[ωB97M-V//ωB97X-D3(BJ)] gaseous ScCl3(PH3), name: trichloro(phosphine)scandium: Sc 3d AO contribution to the excess-electron MO (optimized anion) = 55 %, Sc 4s AO contribution to the excess-electron MO (optimized anion) = 12 %, H 1s AO contribution to the excess-electron MO (optimized anion) = 5 %, fraction of the excess-electron orbital not spanned by the occupied free-atom shells at the anion equilibrium geometry = 22 %, r_rms of the extra electron's orbital in the relaxed anion = 1.7 angstrom
[CCSD(T)//ωB97X-D3(BJ)] dissociative electron ionisation of isolated Rh(OAc) (products: Rh⁺, OAc, 2 e⁻) (remark: not checked against measurements; an atom's spin-orbit lowering may be too small): thermodynamic threshold energy at 0 K = 11.10 eV
[PBEsol ΔSCF on HSE06 geometries] a-HfO₂ on a-InGaZn₄O₇, O atom (bonded to 1 In at 2.08 Å and 2 Hf at 2.08 to 2.21 Å; 1.0 Å into the amorphous HfO2 from the interface) in a stack (remark: atoms' shifts narrowly missed their lab check; one small model of the interface; includes this model's interface dipole): O 1s binding energy shift relative to the average inside the amorphous InGaZn₄O₇ = -0.73 eV, initial-state O 1s core-level shift with respect to the average line position inside the a-InGaZn₄O₇ = -0.90 eV, final-state contribution to the O 1s core-level shift relative to the mean line inside the amorphous InGaZn₄O₇ = 0.17 eV
[r2SCAN+rVV10] fully strained (unrelaxed in-plane) epitaxial Zr layer on Hf(0001) (remark: this method missed its lab check on wetting; the slab's magnetism may be an artefact): energy change per atom on transferring metal from its unstrained bulk to monolayer 1 (negative when it wets) = -0.12 eV, ΔEf (ML 2) per atom vs. unstrained bulk metal = 0.02 eV, ΔEf (ML 3) per atom vs. unstrained bulk metal = 0.00 eV, change in surface free energy from the first ML at 0 K, with the metal chemical potential set to the bulk metal = -0.21 J/m^2, Eb(1 ML) = (E_slab + N E_atom − EML/slab)/N = 6.07 eV, energy change per atom on swapping the first monolayer with the substrate's outermost layer = 0.14 eV
[r2SCAN with semicore states] non-crystalline In–Ga–Zn oxide with [In]:[Ga]:[Zn] = 4:2:3, In atom (bonded to 6 O at 2.08 to 2.40 Å) (the lower in coupling of 2 such), defect-free, melt-quenched sample 2 (remark: such values missed their lab check, which had only other elements; a learned potential made the glass): quadrupole coupling constant C_Q of ¹¹⁵In = -278 MHz
[harmonic transition-state theory on RPBE//rev-vdW-DF2] H-transfer step from adsorbed CHCHCHCH(CH)O to the Mo(111) surface, CHCHCHCH(CH)O* → CHCHCHCH(C)O* + H*: log10 of the forward rate constant in s⁻¹ at 200 °C = 11.3, log10 of the forward rate constant in s⁻¹ at 300 °C = 11.6, log10 of the forward rate constant in s⁻¹ at 400 °C = 11.9, log10 of the reverse rate constant in s⁻¹ at 300 °C, per site at unit coverages = 4.8
[CCSD(T)//ωB97X-D3(BJ)] dissociative electron ionisation of isolated Au(C₂H₄) (products: Au⁺, C₂H₄, 2 e⁻) (remark: not checked against measurements): thermodynamic threshold energy at 0 K = 9.67 eV
[B2GP-PLYP-D3(BJ)//ωB97X-D3(BJ)] the gas-phase dissociative ionization e⁻ + ZrH(NHMe)3 → ZrH(NHMe)2 + NHMe⁺ (rearranged) + 2 e⁻ (remark: not checked against measurements): thermodynamic threshold energy at 0 K = 10.14 eV
[B2GP-PLYP-D3(BJ)//ωB97X-D3(BJ)] electron-induced heterolytic cleavage IrH(CO)₃ → Ir(CO)₃⁺ + H⁻ in the gas phase (remark: not checked against measurements): thermodynamic threshold energy at 0 K = 10.54 eV
[r2SCAN+rVV10] Al₃O₃N glass, reaction Al-O + H2O → Al-OH + H-O of one molecule with one Al-O bond, at the bond with the lowest TS energy found (remark: barely checked against measurements; a learned potential made the glass; probably about 0.2 eV too low, to judge by coupled cluster on molecules; the search is unsure in glasses with a metal; the molecule may have easier ways to react; a higher saddle may lie on the way; includes the molecule's move from another atom, where it may react more easily): Ea (from the molecule's lowest state next to the bond) = 0.19 eV
[HSE06] a Si dangling bond (backed by three O) near the interface of SiO2 on Si(110), 4.3 Å into the amorphous SiO2 from interface 2 (remark: one site in one model; this method missed its lab check): isotropic part of the 29Si hyperfine tensor at the atom with the largest spin, charge state 0 = -1178.3 MHz
[HSE06+rVV10 on r2SCAN+rVV10 geometries] Al single atom on freestanding 1H-MoS₂ (monolayer) with a 21.8° tilt grain boundary of 5-7 dislocation cores and S-S bonds, as-landed position, N_sheet = 120 with PBC (remark: the cell has a second, opposite boundary; the spin state depends on the k-mesh): HOMO energy referenced to vacuum at the atom-bearing face = -5.70 eV, E_LUMO vs. vacuum level on the side with the atom = -5.31 eV
[PBEsol on HSE06 geometries] bixbyite In2O3 [Ia-3], interstitial N, charge +1, spin 1, about C1 symmetry, nucleus: O with 4 In at 2.16 to 2.26 Å, 2.78 Å from the atom with the most spin: ¹⁷O isotropic hyperfine coupling constant = -6.85 MHz, anisotropic ¹⁷O hyperfine coupling constant b (A∥ = a + 2b) = -2.57 MHz, ¹⁷O quadrupolar coupling constant CQ = 1.99 MHz, net spin within the atom's Voronoi cell = 0.052 electrons
[LAK on r2SCAN geometries] amorphous phase of InGaZnO₄ (3 K/ps quench), O atom (bonded to 2 In and 2 Ga; 1.99 Å from the defect) at an O vacancy holding two H (charge +2; as one H on metal and a hydroxyl; the missing O was bonded to 3 Ga; nearest metals Ga at 1.6 Å, Ga at 2.1 Å, Ga at 2.7 Å, Ga at 2.9 Å and In at 3.4 Å) (remark: such values missed their lab check; a learned potential made the glass; includes a lasting rearrangement of the glass): NQCC C_Q for ¹⁷O = -1.96 MHz
[B2GP-PLYP-D3(BJ)//ωB97X-D3(BJ)] the gas-phase dissociative ionization e⁻ + CHF2I → CHFI⁺ + F + 2 e⁻ (remark: this method's mean absolute error is over its lab check's limit): thermodynamic threshold energy at 0 K = 12.93 eV
[PBEsol] substitutional Cl on Al sites at the Σ3 (111)[1-10] STGB in CsCl-structured RuAl, solute coverage 1.62 atoms/nm² (remark: not checked against measurements): energy of segregation from the same kind of site in bulk RuAl to the most stable site (negative if bound) = -0.96 eV
[r2SCAN] interstitial H near the interface of amorphous Al2O3 on amorphous InGa3Zn2O8, 2.6 Å into the amorphous Al2O3 from interface 1, bonded to 1 O at charge +1, bonded to 1 Al at charge -1 (remark: one site in one model; a metastable level in HSE06; the same calculation in HSE06 missed its lab check): thermodynamic charge-state transition energy (0/-1) measured from the valence band top of amorphous InGa₃Zn₂O₈ = 1.52 eV
[PBEsol] zirconium monovacancy on the mixed silicon–zirconium termination of CrB-type ZrSi(001), unreconstructed surface (remark: the same calculation in r2SCAN missed its lab check on pure metals' adatoms; a lower path may exist; uses lower magnetic states in which it wasn't relaxed; this ideal face wouldn't be stable in equilibrium): Em (⊥ [100]) = 4.05 eV, effective diffusion barrier across [100], formation energy plus migration barrier, stoichiometric crystal at 300 °C = 4.77 eV
[r2SCAN+rVV10] C₂H₆ on the bare p(2×2)-reconstructed Si(100) surface with buckled dimers, molecularly adsorbed at 0.85 per nm²: q_ads (Bader, net) = -0.02 e, adsorption-induced vacuum level shift = -0.16 eV
[r2SCAN+rVV10] a free-standing (-111) film of 5 cation layers cut from monoclinic (P21/c) HfO2, with 4 H2O taken up on each face per 44 Å² cell (remark: not checked against measurements): relative energy (references: bulk monoclinic P21/c and free H₂O, 0 K) = -107.4 meV per cation
[LDA] polar orthorhombic Hf₀.₅Zr₀.₅O₂ (space group Pca2₁), (111) film, biaxial strain ε = +2%, one quasi-random cation arrangement in a Hf₁₆Zr₁₆O₆₄ cell (remark: not checked against measurements): calculated band gap = 3.99 eV
[r2SCAN] Si₃Ge:P (host space group P-4m2, [P] = 3.8×10²⁰ cm⁻³, 3.12% of Ge sites), atomically ordered alloy, neutral dopants on a regular lattice, r2SCAN cell of the dopant-free crystal, SOC off (remark: the same calculation in HSE06 missed its lab check): rigid-band optical mass m*_opt along c of the undoped crystal at matched electron density = 0.362 m_0, conductivity effective mass perpendicular to c (pristine host, rigid-band model, same electron density) = 0.479 m_0
[r2SCAN+rVV10] Ge(100)-(2×1), with one OH and one H on each dimer, and every OH on the same side of the row, reaction O-H* + BCl3 → O-BCl2* + HCl (first ligand exchange), 1.28 nm² cell (remark: this method missed its lab check on barriers): activation energy from the adsorbed state = 0.95 eV, apparent activation energy (TS relative to the separated reactants) = -0.50 eV, Ea,rev (from adsorbed products) = 0.55 eV
[ωB97M-V/SMD//B3LYP-D4] splitting of the silicon–hydrogen bond of Si(GeH₃)(OH)₂–H (a cluster mimicking SiGe) by solvent water, 3 additional explicit water molecules, pure water, associative mechanism (remark: this method missed its lab check): electronic energy of the pre-reaction complex with respect to the separated reactants = -41.4 kJ mol⁻¹, TS1 electronic energy relative to infinitely separated reactants (Si-O bond forming, 2 H transfers) = 32.8 kJ mol⁻¹, ΔE_elec of the intermediate (adduct) vs. separated reactants = 28.3 kJ mol⁻¹, electronic energy of TS2 (Si–H bond cleavage and H transfer) relative to separated reactants = 55.7 kJ mol⁻¹, Eel(product complex) − Eel(separated reactants) = -98.5 kJ mol⁻¹